First-principles data

CuZn₇C₂ (copper zinc carbide) (space group #123), on the lattice of CuMn7C2 / AM05 / calculated bandgap energy: 0.00 eV